formula & symmetry & case & method & remark & result \\
\hline
AlN(0001) with 0.75 F per top-layer Al atom & - & Cl atom (in Cl3Si; bonded to Si; Cl-Si 1.98 Å; one of 2 alike) of reacted SiCl4 (split into Cl3Si (on F) and Cl (on Al)), coverage 1.00 per nm² & HSE06 ΔSCF on r2SCAN+rVV10 geometries & its lab check passed, but had no case like this; the slab has an unscreened polarization field; the slab's own field lowers the top's lines by roughly 0.55 eV against the substrate's; other products may be lower & core-level Cl 2p3/2 binding energy (from the vacuum level of the adsorbate-free surface, calibrated to one measured line) 206.85 eV \\
ScCuGe & P$\bar{6}$2m, #189 & r2SCAN structure & LAK & - & product ρλ of resistivity and mean free path (constant mean free path, along a) 78.9 ×10⁻¹⁶ Ω m²; product ρλ of resistivity and mean free path (constant mean free path, along c) 32.4 ×10⁻¹⁶ Ω m²; product ρλ of resistivity and mean free path (constant mean free path, from the conductivity's mean over directions) 53.4 ×10⁻¹⁶ Ω m² \\
Al$_3$V & I4/mmm, #139 & antisite vanadium on the Al sublattice, the 2b Al site, D022 structure & r2SCAN + defect scattering theory & not checked against measurements; only the initial slope, as a whole at.% may add far less; it's magnetic in only some functionals & residual resistivity in the dilute limit (averaged over directions) 86.7 μΩ cm per at.%; residual resistivity in the dilute limit (along a) 106 μΩ cm per at.%; residual resistivity in the dilute limit (along c) 48.7 μΩ cm per at.% \\
Br⁻ + HfOBr⁺ ion-pair channel of gas-phase HfOBr$_2$ under electron impact & - & - & r2SCAN-D4//ωB97X-D3(BJ) & not checked against measurements & thermochemical threshold energy at 0 K 8.65 eV \\
amorphous InGaZnO4 of low density (5.53 g/cm³) & - & O atom (bonded to 3 In and 1 Zn at 2.12 to 2.18 Å), defect-free, quenched sample 6 & r2SCAN with semicore states & such values missed their lab check; a learned potential made the glass & quadrupole coupling C_Q of ¹⁷O 2.54 MHz \\
gas-phase dissociative electron attachment e⁻ + GeCl2(OMe2) → GeCl(OMe2) + Cl⁻ & - & - & PBE0-D3(BJ)//ωB97X-D3(BJ) & not checked against measurements & thermochemical threshold energy at 0 K 0.59 eV \\
gas-phase EI fragmentation ReH$_2$ + e⁻ → [ReH]⁺ + H + 2e⁻ & - & - & ωB97M-V//ωB97X-D3(BJ) & not checked against measurements; a ground state's spin is unsure & thermochemical threshold energy at 0 K 10.09 eV \\
ClF(g) + e⁻ → Cl(g) + F⁻(g) & - & - & CCSD(T)//ωB97X-D3(BJ) & not checked against measurements & thermochemical threshold energy at 0 K -0.81 eV \\
vacuum-separated Hf$_{0.5}$Zr$_{0.5}$O$_2$ (011) slab containing 4 cation planes and constructed from the non-centrosymmetric orthorhombic structure (space group Pca2_1) & - & polar axis c, Hf and Zr in alternate planes, with 1 × (F⁻ added on the positive face and O replaced by F on the negative face) per 37 Å² cell & one-shot HSE06 on r2SCAN+rVV10 orbitals and geometries & not checked against measurements & surface energy (mean of both faces, relative to the crystal and free HF and H2O at 0 K) 0.77 J/m2; energy relative to the bulk monoclinic (P21/c) phase and free HF and H2O at 0 K 515.4 meV per cation; energy of the crystal that it was cut from relative to the bulk monoclinic (P21/c) phase 66.1 meV per cation; energy change from the bare film (per pair of charges put on the faces, taking up HF and giving off H2O, negative if favorable) -4.105 eV; change in ionisation energy from the bare film (from the bulk band edge, mean of both faces) 1.10 eV \\
amorphous indium gallium zinc oxide with an atomic ratio of In:Ga:Zn = 3:1:2 & - & In atom (with a share of the trapped electrons; neighbours O at 2.12, 2.14, 2.30 and 2.37 Å; nearest metal In at 2.87 Å; 1.69 Å from the defect) at an O vacancy holding one H (charge -1; as H on metal; the missing O was bonded to 2 In and 2 Zn; nearest metals In at 1.3 Å, In at 1.7 Å, In at 2.8 Å, Zn at 3.8 Å and Ga at 3.8 Å) & HSE06 ΔSCF on r2SCAN geometries & not checked against measurements; a learned potential made the glass; metals trap two of the electrons, and in HSE06 such forms are almost never as stable as charge +1; without the cell's charged background, about 0.2 eV higher per unit of positive charge & core-level In 3d binding-energy shift (relative to its element's mean in the defect-free film) -0.38 eV \\
(0001)-oriented α-Al$_2$O$_3$ with a hydroxylated surface, 15.3 bridge-bonded OH per nm² & - & reaction O-AlMe(OiPr)* + H2O → O-Al(OH)(OiPr)* + CH4 (co-reactant's ligand exchange; following O-H* + AlMe2(OiPr) → O-AlMe(OiPr)* + CH4; the grafted Al is bonded to one O and one OH of the surface), 1.37 nm² cell & transition-state theory on ωB97M-V//r2SCAN+rVV10 & r2SCAN+rVV10 missed its lab check on barriers & log10 of the rate of crossing the barrier in s⁻¹ (from the gas at 1 Torr, per free site, 100 °C) 1.0; log10 of the rate of crossing the barrier in s⁻¹ (from the gas at 1 Torr, per free site, 200 °C) 1.1; log10 of the rate of crossing the barrier in s⁻¹ (from the gas at 1 Torr, per free site, 300 °C) 1.2; log10 of the rate of crossing the barrier in s⁻¹ (from the gas at 1 Torr, per free site, 400 °C) 1.3; log10 of the rate constant of crossing the barrier in s⁻¹ (from the adsorbed state, 100 °C) 2.3; log10 of the rate constant of crossing the barrier in s⁻¹ (from the adsorbed state, 200 °C) 4.4 \\
ligand loss from adsorbed Ru(cyclo[CCHCHCHCHCH])(chd) to give Ru(chd)* and cyclo[CCHCHCHCHCH]* on Ru(10$\bar{1}$5) & - & chd: 1,3-cyclohexadiene & optB88-vdW//rev-vdW-DF2 & this method puts whole depositions too far uphill & reaction energy (each species adsorbed separately) -0.23 eV \\
Mo atom dissolved interstitially in amorphous Al$_2$O$_3$ & - & charge +3, mean over cells' lowest sites & r2SCAN & a learned potential made the glass & Bader charge of Mo 1.88 e; net spin moment 3 μB \\
amorphous indium gallium zinc oxide with an atomic ratio of In:Ga:Zn = 1:1:2 & - & Zn atom (bonded to 5 O at 2.00 to 2.27 Å), defect-free, quenched sample 4 & r2SCAN & such values missed their lab check; a learned potential made the glass & quadrupole coupling C_Q of ⁶⁷Zn -12.9 MHz; field-gradient asymmetry η 0.68 \\
the aqueous equilibrium [Ru(NH3)2(H2O)4]²⁺ ⇌ [Ru(NH3)2(OH)(H2O)3]⁺ + H⁺ & - & - & ωB97M-V/SMD//B3LYP-D4 with 12 explicit outer waters & this method missed its lab check; the method's mean absolute error on like measurements is 1.6 log units & pKa at 25 °C 10.7; standard Gibbs energy of reaction at 25 °C 61.0 kJ/mol \\
lone bismuth atom on a free-standing one-layer 1H-WSe$_2$ membrane with one vacant Se column (two Se atoms missing) & - & - & r2SCAN+rVV10 & not checked against measurements & barrier to pass through the sheet from where it lands 3.00 eV \\
reaction MoH2Cp2* + H* → MoH2(Cp)* + CpH* on Mo/N-terminated β-Mo2N(001) & - & - & RPBE//rev-vdW-DF2 & the saddle is only one stage's, and another may be higher; DFT didn't follow the whole path & activation barrier from the separately adsorbed reactants 1.41 eV \\
α-cristobalite SiO2(101) with 4.9 single silanols per nm² & - & band of the skeletal bend at CH bonded to two C and Hf (mixed with the bend of CH bonded to two C and Hf; skeletal bend at HfH bonded to five C, N and O; the higher in wavenumber of 2 such; 2 modes per cell) at the reacting site after the step O-Hf(C5H5)(NMe2)2* → O-HfH(C5H5)(NMe2)* + MeN=CH2 (earlier: HfCp(NMe2)3 binds at O-H and loses NMe2 as HNMe2), 1.6 nm² cell & rev-vdW-DF2 & such values missed their lab check in r2SCAN+rVV10; the product may have lower forms & harmonic wavenumber (intensity-weighted mean) 833 cm-1 \\
process O$_2$CH(g) + e⁻ → HCO(g) + O⁺(g) + 2e⁻ & - & parent molecule: the neutral radical of the formato ligand & PBE0-D3(BJ)//ωB97X-D3(BJ) & not checked against measurements & thermochemical threshold energy at 0 K 18.23 eV \\
polar orthorhombic (Pca21) HfO$_2$ with Ga on 12.5% of the cation sites and Nb on 12.5% of the cation sites & - & stress-free, one quasi-random Hf24Ga4Nb4O64 cell & r2SCAN+rVV10 & - & effective coordination number of Ga 5.4; mean bond length of Ga 2.005 Å; effective coordination number of Hf 6.5; mean bond length of Hf 2.115 Å; effective coordination number of Nb 6.2; mean bond length of Nb 2.028 Å \\
CO adsorbed on hydroxylated wurtzite ZnO(10-10), with 3.0 terminal OH, 3.0 bridging OH and 3.0 H2O per nm² & - & coverage 0.75 per nm², intact & rev-vdW-DF2//r2SCAN+rVV10 & not checked against measurements; at best metastable, as a reacted form is lower in r2SCAN+rVV10 & adsorption energy (negative if bound) -0.16 eV \\
dissociation of adsorbed SiHF$_2$ into adsorbed SiHF and F on the Ni/Si-terminated NiSi(111) surface & - & - & rev-vdW-DF2 & this method missed its lab check; the saddle has no imaginary mode on a rigid slab & activation barrier from the adsorbed reactant 0.54 eV \\
Mg–Bi pair (neutral atoms, isolated) & - & lowest electronic state found, classical scattering by the repulsive part of the potential, Mg striking Bi at rest, by laboratory energy & scalar-relativistic r2SCAN & not checked against measurements & nuclear stopping cross section (at 112 eV) 86.9 eV Å²; nuclear stopping cross section (at 335 eV) 158 eV Å²; nuclear stopping cross section (at 1116 eV) 271 eV Å²; nuclear stopping cross section (at 3349 eV) 403 eV Å² \\
rutile (101) TiO$_2$/ZrO$_2$ SL & - & 1 and 1 cation planes in turn, stress-free, space group Pc, the ideal rutile cell's axes, single domain at 0 K and fixed strain & LDA & the same calculation in r2SCAN+rVV10 missed its lab check; the cell is polar, so this may be a frozen ferroelectric's response; undoped rutile TiO2 comes out much too soft & mean static permittivity 59.5; static permittivity normal to the layers 65.3; static permittivity along a 55.0; static permittivity along b 64.0; static permittivity along c 59.4 \\
the reaction Ti(CH3)Cl2* → TiCl2* + CH3* on Al-terminated γ-TiAl(110) & - & - & RPBE//rev-vdW-DF2 & this method puts whole depositions too far uphill; may include the slab's own magnetism & reaction energy (each species adsorbed separately) 0.08 eV \\
anatase-phase TiO$_2$ in which zirconium replaces 5 of the titanium atoms in 8 formula units & - & one quasi-random cell, stress-free, space group P2, the ideal anatase cell's axes a ≤ b & PBEsol & not checked against measurements & lattice constant a 3.907 Å; lattice constant b 3.907 Å; lattice constant c 10.299 Å; volume per formula unit 39.31 Å³; largest deviation of a cell angle from 90° 0.3 degrees \\
loss of one H atom from adsorbed Rh(CH$_2$CHCH$_2$)$_3$ to the Rh(111) surface, leaving Rh(CH$_2$CHCH$_2$)$_2$(CH$_2$CHCH)* and H*, at a hydrogen precoverage of 5.1 atoms per nm² & - & 1.57 nm² cell & rev-vdW-DF2 & this method missed its lab check on clean surfaces' barriers & activation barrier from the adsorbed reactant 0.58 eV; energy of the transition state less that on the clean surface, both relative to the gas -0.01 eV \\
interstitial N at the metastable form of the coincidence interface of Al3Sc(111) with N-terminated wurtzite AlN(000-1) & - & one solute atom per 1.16 nm², matched at 4:13 surface cells, rotated by 13.9°, AlN strained by 3.2% and 3.2% & r2SCAN & not checked against measurements; an idealized interface, with no sites tried inside the AlN; the clean interface may be only metastable; the fracture surfaces are metastable; the conductor would break within itself first; includes a transfer of charge that parted faces wouldn't have & free-surface segregation energy from an interstitial site in bulk Al3Sc (negative if bound) (solute on the AlN fracture surface) 0.34 eV \\
t-ZrO$_2$ & - & $\mathrm{F_{i}}$ & DD-RSH-CAM & a lower state may be missing; this method missed its lab check & transition level above valence band (+3/+1) 2.25 eV; transition level below conduction band (+3/+1) 4.41 eV; transition level above valence band (+1/-1) 2.81 eV; transition level below conduction band (+1/-1) 3.85 eV \\
interfacial Cl at coincident Ru(0001)/3C-SiC(111) (Si-terminated) & - & substituting for Ru 2.5 Å from the interface plane, one solute atom per 0.76 nm², matched at 4:3 surface cells, rotated by 30°, SiC strained by 1.4% and 1.4% & r2SCAN & not checked against measurements; an idealized interface, with no sites tried inside the SiC & segregation energy from a substitutional site in bulk Ru (negative if bound) -0.45 eV \\
WSi2 & I4/mmm & Na migration by the interstitial mechanism & r2SCAN & - & magnetic moment of Na (in the lowest state) 0.0 μB; relaxation volume (in the lowest state) 22.8 Å³; shortest Na-Si distance (in the lowest state) 2.22 Å; shortest Na-W distance (in the lowest state) 2.50 Å \\
gaseous GeH2F & - & name: fluorogermyl radical & ωB97M-V without VV10//ωB97X-D3(BJ) & - & dipole moment 2.16 D \\